Computed values

Q: What does BEEF-vdW on rev-vdW-DF2 geometries give for an ordered monolayer of the phosphonic acid C18H39O3P (R-PO(OH)2 → RPO3* + H2, R = octadecyl) on clean Rh(111) single-crystal surface (surface density 4.02 molecules per nm², 1 in each cell) (remark: this kind of calculation missed its lab check; such changes were mostly too negative)?
A: The work function shift relative to the uncoated surface is -0.86 eV.